First-principles data

tetragonal V4Al3 [I4/mmm] by DFT-PBEsol -> compression modulus 150 GPa
monoclinic Ni3MoAl2B4 [Cm] by SevenNet-l3i5 (machine-learned potential) (remark: doubtful: it relaxed to a cell whose proportions differ from the given one's by over 8%) -> compression modulus 191 GPa
monoclinic RbCaBrI2 [P21/m] by DFT-PBEsol -> compression modulus 11 GPa
In4AlAs2Sb3 [Imm2] by PET-MAD-S 1.6 (machine-learned potential) -> compression modulus 49 GPa
CoNi2Zn [R-3m] by MACE-MPA-0 (machine-learned potential) -> compression modulus 174 GPa
orthorhombic Ag2SnSe3 [Cmc21] by PET-OMat-S (machine-learned potential) -> compression modulus 42 GPa
orthorhombic La2Pd2ZnSn [Pmc21] by DFT-r2SCAN -> compression modulus 73 GPa
rhombohedral Ga4Al3N7 [R3m] by PET-OMat-S (machine-learned potential) -> compression modulus 177 GPa
rhombohedral antimony [R-3m] by PET-OMat-S (machine-learned potential) -> compression modulus 39 GPa [experiment: bulk modulus 39.7 GPa]
Tl5In3C6 [Pm] by PET-MAD-S 1.6 (machine-learned potential) -> compression modulus 82 GPa
Nb12MoW3 [I4/mmm] by SevenNet-l3i5 (machine-learned potential) -> compression modulus 206 GPa
Cd3HgSe4 [Amm2] by PET-OMat-S (machine-learned potential) -> compression modulus 43 GPa
tetragonal MgHf12In3 [P4/mmm] by PET-OMAD-S (machine-learned potential) -> compression modulus 92 GPa
monoclinic In3GaAl2P6 [Cm] by PET-OMAD-S (machine-learned potential) -> compression modulus 73 GPa
monoclinic AgAuTa2S6 [C2/m] by MACE-MPA-0 (machine-learned potential) -> compression modulus 79 GPa
rhombohedral CaCu2Al [R-3m] by PET-OMat-S (machine-learned potential) -> compression modulus 56 GPa